1. CsO6VW [Cc, No. 9], no spin: r2SCAN meta-GGA calculated smallest direct gap 3.01 eV